First-principles data

## gas-phase dissociative electron attachment e⁻ + SbCl3(py) → SbCl2(py)⁻ (as loosely held pieces) + Cl, py: pyridine
B2GP-PLYP-D3(BJ)//ωB97X-D3(BJ) results
remark: not checked against measurements
thermodynamic threshold energy at 0 K: 1.64 eV

## reaction of BBrI2 with HI to form BI3 and HBr in the gas phase
ωB97X-D3(BJ) results
length of the first reactant's boron–bromine bond undergoing reaction: 1.89 Å
Mayer bond index for the B-Br bond that reacts in the first reactant: 1.37
Hirshfeld charge q_B in reactant 1: 0.04 e
second reactant's reacting H–I bond length: 1.61 Å
Mayer bond order of the second reactant's reacting hydrogen–iodine bond: 0.99

## amorphous Ga-Zn oxide (Ga:Zn = 1:5), Zn atom (bonded to 4 O at 1.93 to 2.01 Å), defect-free, quenched sample 5
r2SCAN with semicore states results
remark: such values missed their lab check; a learned potential made the glass
C_Q(⁶⁷Zn): 20.0 MHz

## HfO2 [Pca21], Si on Hf's site next to Y on Hf's site, in its lowest form at each charge
HSE06 results
remark: the pair may not be bound; not checked against measurements
Fermi level above EV at which the stable charge state changes between -1 and -3, for a hydrostatic volume change of -1.5%: 5.309 eV
Fermi level above EV at which the stable charge state changes between -1 and -3, for a hydrostatic volume change of +1.5%: 5.168 eV
CTL (-1/-3) referenced to the valence band edge, -2% in-plane biaxial strain on (001): 5.387 eV
CTL (-1/-3) referenced to the valence band edge, +2% in-plane biaxial strain on (001): 5.155 eV
thermodynamic transition level ε(-1/-3) relative to the valence band maximum, uniaxial stress along [100] giving -1% strain: 5.224 eV
thermodynamic transition level ε(-1/-3) relative to the valence band maximum, uniaxial stress along [100] giving +1% strain: 5.248 eV

## 4H-SiC, vanadium dopant on a silicon site paired with a phosphorus dopant on a carbon site, global-minimum configuration found for each charge state
r2SCAN results
remark: not checked against measurements
lowest principal value of the force dipole tensor at defect charge q = 0 (positive when it dilates the crystal): 12.8 eV
middle principal value of the elastic dipole tensor Pij at q = 0 (positive = expands the crystal): 25.6 eV
highest principal component of the elastic dipole tensor, P_max (charge state 0, positive for expansion of the host): 25.6 eV

## zinc oxide, Tc-on-Zn substitution, net spin 2 μB at charge +3 and 1 μB at charge +2
HSE06 results
remark: the spin is unsure
total mass-weighted distortion ΔQ (+3/+2): 2.07 amu^½ Å
maximum atomic displacement between charge states +3 and +2: 0.09 Å

## reaction of H3O⁺(aq) with the SiO2 model cluster Si(OSiH3)(OH)2-OSiH3 that hydrolyzes the Si–O bond, associative attack at 1 molar etchant, with 2 more water molecules included explicitly
r2SCAN-D4/SMD//B3LYP-D4 results
remark: this method missed its lab check; probably too high, as the hydronium must stay beside the bond
ΔGRC relative to isolated reactants (T = 25 °C): 20.1 kJ mol⁻¹
G_rel of the Si–O bond-forming, H-transfer transition state TS1 (25 °C, zero at separated reactants): 81.2 kJ mol⁻¹
Gibbs free energy of the intermediate (adduct) relative to the separated reactants at 25 °C: 74.5 kJ mol⁻¹
free-energy change from the separated reactants to the second transition state (Si–O bond scission accompanied by hydrogen transfer) at 25 °C: 85.3 kJ mol⁻¹
G(product complex) − G(separated reactants) at 25 °C: 42.1 kJ mol⁻¹

## Si–H bond oxidation by peracetic acid (PAA) in water for the SiH(GeH3)2-H cluster model of SiGe, 3 additional explicit water molecules, 1 M etchant, single-step oxidation
LC-ωPBE-D3(BJ)/SMD//B3LYP-D4 results
remark: this method missed its lab check
ΔG‡ (separated-reactant reference), Si-O and H-O formation with Si-H and O-O rupture and H transfer, 25 °C: 163.6 kJ mol⁻¹

## α-GaN, iron–arsenic defect pair (Fe_Ga–As_N), charge 0, spin 5/2, about C3v symmetry, nucleus: Ga with 4 N at 1.93 to 1.97 Å, 2.89 Å from the atom with the most spin, mean of 3 alike
DD-PBE0 on HSE06 geometries results
remark: the isotropic part lacks core polarization
A_iso(⁶⁹Ga): 6.29 MHz
⁶⁹Ga anisotropic hyperfine parameter b (A∥ = a + 2b): 0.83 MHz

## amorphous ZrO2 on amorphous Al2O3, O atom (bonded to 4 Zr at 2.15 to 2.33 Å; 2.3 Å from the defect's centre; 5.9 Å into the amorphous ZrO2 from the interface) at an O vacancy (charge 0; 5.7 Å into the amorphous ZrO2 from the interface) in a stack
HSE06 ΔSCF results
remark: atoms' shifts narrowly missed their lab check; one small model of the interface; includes a wider rearrangement of the stack
ΔBE(O 1s) vs. the interior mean of defect-free amorphous ZrO2: 0.49 eV

## a-InGaZnO4, O atom (neighbours Ga at 1.85 Å (which has 3 O), Ga at 1.86 Å (6 O), Zn at 1.99 Å (4 O); 3.16 Å from the defect) at an O vacancy holding one H (charge -1; as H on metal; the missing O was bonded to 2 Ga and 1 Zn; nearest metals Ga at 1.5 Å, Ga at 1.5 Å, Zn at 2.0 Å, Zn at 3.8 Å and In at 3.8 Å)
LAK ΔSCF on r2SCAN geometries results
remark: not checked against measurements; a learned potential made the glass; metals trap two of the electrons, and in HSE06 such forms are almost never as stable as charge +1; without the cell's charged background, about 0.2 eV higher per unit of positive charge
oxygen 1s core-level binding energy minus its mean value in the film without defects: -0.36 eV

## CH3CH2OH(ad) → CH3CHOH(ad) + H(ad) on EtCp/Rh(111) (EtCp precoverage 1.9 × 10¹⁴ cm⁻²), slab cell with a surface area of 1.57 nm²
RPBE//rev-vdW-DF2 results
remark: the reactant is unbound in this method, so this means little
Ea from the adsorbed reactant: 0.73 eV